* Ga$_{4}$ZnNi (space group I4/mcm): r2SCAN mean Bader basin volume (Ni) 13.4 Å³, mean Bader basin volume (Zn) 13.8 Å³, mean Bader basin volume (Ga) 16.1 Å³
* TaMnCa$_{2}$O$_{6}$ (space group P2$_{1}$/c): r2SCAN+U Neel temperature 19 K, mean field temperature 29 K, Curie Weiss temperature -0.77 K, magnon bandwidth 6.1 meV, fastest magnon speed 2.2 km/s
* ordered Hf$_{0.25}$Zr$_{0.75}$Zn (space group P4/mmm): r2SCAN bulk modulus 118 GPa
* C14H12F2N4O4 (space group Cc): r2SCAN+rVV10 hole mass (at 5° from c) 5.2 m_e, hole mass (at 5° from the normal to the bc plane) 6.7 m_e
* C$_{12}$H$_{18}$MoN$_{6}$O$_{3}$ (space group R-3): r2SCAN+rVV10 electron effective mass 14.00 m_e
* Rh$_{5}$SrP$_{2}$ (space group Immm): r2SCAN nearest neighbours (Rh–P) 2.26 Å, nearest neighbours (Sr–Rh) 3.19 Å
* NbNiBiO$_{5}$ (space group P-1): HSE06 sizes of the largest moments within atomic spheres (Ni) 1.72 μB
* AuLa$_{4}$PTe$_{2}$ (space group P2/m): r2SCAN+rVV10 absorption of a small sphere in water (400 to 700 nm) 12 μm²/μm³, absorption of a small sphere in water (700 to 1350 nm) 15 μm²/μm³